Computed values

When the reaction [C6H5O3P]H* + Hf(NMe2)4 → [C6H5O3P]Hf(NMe2)3* + HNMe2 (Hf(NMe2)4 = tetrakis(dimethylamido)hafnium) at a full inhibitor layer of phenylphosphonic acid (bound by PhPO3H2 + OH* → PC6H5O3* + H* + H2O; 3.3 per nm²), less one molecule per cell, on amorphous HfO<sub>2</sub> with 6.7×10¹⁴ OH/cm² (10 Pa gas pressure, 1.19 nm² cell) is calculated with transition-state theory on optB88-vdW//r2SCAN+rVV10 (remark: not checked against measurements; an upper limit; one patch of a glass that a learned potential made; the reference layer relaxed to a lower form; with estimated vibrations), the log10 of the net turnover frequency in s⁻¹ at 150 °C, neglecting competing reactions is 4.1, the log10 of the net turnover frequency in s⁻¹ at 250 °C, neglecting competing reactions is 4.1 and the log10 of the net turnover frequency in s⁻¹ at 350 °C, neglecting competing reactions is 4.0.